FeMnNiPt (P4mm) | GGA-PBEsol | total magnetic moment per atom: 1.82 Bohr magnetons per atom
PdFePtNi (Pmmm) | GGA-PBE | total magnetic moment per atom: 1.18 Bohr magnetons per atom
RuRhCo2 (P3m1), -0.75% biaxial strain in the (0001) plane | rSCAN | total magnetic moment per atom: 0.88 Bohr magnetons per atom
Mn2AsPS6, sheet | GGA-PBEsol | total magnetic moment per atom: 0.40 Bohr magnetons per atom
O4RuTi (P21/c), +3% (010) biaxial strain | LDA | total magnetic moment per atom: 0.00 Bohr magnetons per atom
CaCo2P2 (I4/mmm) | revPBE | total magnetic moment per atom: 0.22 Bohr magnetons per atom
La2RuScO6 (I4/m), on the lattice of La2RuAlO6 | r²SCAN | total magnetic moment per atom: 0.10 Bohr magnetons per atom
Ba2FeO6Te (P4/mmm), P4/mmm chemical order, 67% hetero-pairs | GGA-PBEsol | total magnetic moment per atom: 0.42 Bohr magnetons per atom
MoS4V (P-6m2) | LDA | total magnetic moment per atom: 0.00 Bohr magnetons per atom
Cu2GeMnO4 (Pc) | PBE+U | total magnetic moment per atom: 0.00 Bohr magnetons per atom
C1b MnPtSn, P = 12 GPa | GGA-PBEsol | total magnetic moment per atom: 1.09 Bohr magnetons per atom; vs experiment: MnPtSn (F-43m) at ambient pressure: saturation moment per atom = 1.17 μB (ground state)
CoHf2Pt3Si4 (P-4m2), +4.5% (001) biaxial strain | LDA | total magnetic moment per atom: 0.08 Bohr magnetons per atom
Li4MnO6Te (C2) | PBE+U | total magnetic moment per atom: 0.00 Bohr magnetons per atom
olivine lithium manganese phosphate, ε_[001] = +3%, uniaxial | r²SCAN (remark: not the ground state) | total magnetic moment per atom: 0.71 Bohr magnetons per atom
H2MnO2 (C2/m) | LDA+U | total magnetic moment per atom: 0.00 Bohr magnetons per atom
Co4Nb3Ti (P4/mmm), +2% biaxial strain parallel to (001), zero out-of-plane strain | LDA | total magnetic moment per atom: 0.33 Bohr magnetons per atom
Ca2RhO4 (Cmce) | GGA-PBEsol | total magnetic moment per atom: 0.10 Bohr magnetons per atom
Fe3La2Ru3Si4 (P2/m), -1.5% [010] uniaxial strain, lateral dimensions fixed | GGA-PBE | total magnetic moment per atom: 0.34 Bohr magnetons per atom
B2 CoFe (Pm-3m) | GGA-PBEsol | total magnetic moment per atom: 2.22 Bohr magnetons per atom; vs experiment: saturation moment per atom = 2.42 μB (ordered alloy)
Mn3SSe2 (C2/m), +4.5% (010) biaxial strain | GGA-PBEsol | total magnetic moment per atom: 0.00 Bohr magnetons per atom
BaCa2Mn2O7 (Cmcm) | r²SCAN | total magnetic moment per atom: 0.00 Bohr magnetons per atom
Co3Pd (C2/m), +1.5% (001) biaxial strain | WC | total magnetic moment per atom: 1.37 Bohr magnetons per atom
vanadium monoxide (I4/mmm) | RPBE | total magnetic moment per atom: 0.00 Bohr magnetons per atom
manganese ditelluride (Pa-3) | revPBE | total magnetic moment per atom: 1.08 Bohr magnetons per atom
O6Pb2SbV (Amm2) | GGA-PBEsol (remark: doubtful: the run may have ended in a false, metastable or unconverged electronic or spin state) | total magnetic moment per atom: 0.16 Bohr magnetons per atom
Al4CuMgO8 (F-43m), ε_[001] = +1%, uniaxial | GGA-PBEsol | total magnetic moment per atom: 0.07 Bohr magnetons per atom
FeRuV2 (P4/mmm) | RPBE | total magnetic moment per atom: 0.32 Bohr magnetons per atom
MoNbO8V2 (Pmmm) | WC | total magnetic moment per atom: 0.30 Bohr magnetons per atom
CoCuF5Rb (Imma) | r²SCAN | total magnetic moment per atom: 0.39 Bohr magnetons per atom
Ni2Pt (Immm), ε_[100] = -1%, uniaxial | optB86b-vdW | total magnetic moment per atom: 0.55 Bohr magnetons per atom
vanadium dioxide(B), +2% (100) biaxial strain | HSE | total magnetic moment per atom: 0.33 Bohr magnetons per atom
Na2V4O9 (C2/m) | r²SCAN | total magnetic moment per atom: 0.27 Bohr magnetons per atom